AlGa₇P₈ (F-43m, cubic), substitutional Si on the P site
functional: r²SCAN, against HSE06's band edges
defect's acceptor level, above the valence-band top: 0.24 eV
defect's deepest level, from the nearer band edge: 0.24 eV

Zr32ON40 (C2/m), no spin
functional: DFT (r2SCAN)
volume: 13.1 Å³/atom

InMo3Te3 (P63/m), (12-30) surface
functional: r²SCAN+rVV10
surface energy: 0.29 J/m2

RaGe₇N₁₀ (Pc, monoclinic)
functional: hybrid DFT (HSE06)
computed band gap: 3.74 eV

Sr3Pd4In4 (I-43m)
functional: DFT (r2SCAN)
net magnetic moment: 0.00 μB/atom

Cu2CdSnS4 (Pmn21)
functional: DFT (r2SCAN)
volume: 21.2 Å³/atom

Y2ZnGa3 (P3m1)
functional: DFT (r2SCAN)
elongation of the equilibrium shape: 1
flatness of the equilibrium shape: 1.17
share of the equilibrium shape on its main form of face: 37 %
mean surface energy of the equilibrium shape: 1.16 J/m²
formation energy of a 5 nm particle: -0.502 eV per atom
sphericity of the equilibrium shape: 0.93

KSi₃As₃ (Pbam, orthorhombic)
functional: hybrid DFT (HSE06)
computed least direct gap: 2.07 eV

AlZnPr (C2/m, monoclinic)
functional: DFT (r2SCAN)
volume: 22.4 Å³/atom

PbCaTeO₆ (P312, trigonal)
functional: hybrid DFT (HSE06)
computed band gap: 3.41 eV

Tl2PbZrSe4 (C2/c)
functional: r²SCAN+rVV10
density: 7.56 g/cm³
energy above competing phases: -10 meV/atom
cohesive energy: 4.04 eV/atom

Cr₂Ti₂C₃ (R-3m, rhombohedral), rich: C
functional: DFT (r2SCAN)
surface energy of the lowest termination of the easiest face at the C-rich limit: 1.64 J/m²
work function of the lowest termination of the easiest face at the C-rich limit: 3.97 eV